Formula & Case & Theory & Remark & Base-10 logarithm of the TiN(100)-to-Si$_{3}$N$_{4}$ uptake rate ratio at 150 °C & Base-10 logarithm of the TiN(100)-to-Si$_{3}$N$_{4}$ uptake rate ratio at 250 °C & Base-10 logarithm of the TiN(100)-to-Si$_{3}$N$_{4}$ uptake rate ratio at 350 °C \\
\hline
bare TiN(100) compared with a-Si$_{3}$N$_{4}$ terminated by 4.3 NH$_{2}$ and 4.3 NH groups per nm² & initial uptake of bis(ethylcyclopentadienyl)ruthenium after the inhibitor butyltrihydroxysilane (100 Pa; a full layer wherever it stays), at 10 Pa precursor & transition-state theory on r2SCAN+rVV10 (no better than guessing on published processes) & this method missed its lab check on sticking probabilities; first steps on ideal surfaces, not a film's selectivity; one patch of a glass that a learned potential made; the slab has a lower form; this approach missed its lab check on selectivity; uptake on Si3N4 may be too high; uptake on TiN(100) may be too low & -72.0 & -58.2 & -48.7 \\